According to our DFT code (r²SCAN), SnSe, doped with 10^18.1 cm⁻³ Na, grown at 200 °C with anion share 1 has a log₁₀ of the hole density in cm⁻³ of 18.84 and a supersaturation expressed as a chemical potential difference of -0.220 eV.
At the VASP (PBEsol with hybrid band edges) level, Si, doped with 10^18.6 cm⁻³ B, grown at 900 °C (remark: an upper limit) shows a log₁₀ of the concentration of compensating charges in cm⁻³ of 12.
At the r2SCAN level, the palladium platinum silicide PdPt4Si (I4/mcm, no. 140) shows an E_f of -0.35 eV atom⁻¹.
According to PBEsol, Sb impurity in Ag at 280 °C has a relaxation volume of the impurity atom of 6.74 Å^3 and a jump-rate prefactor of 2.10 THz.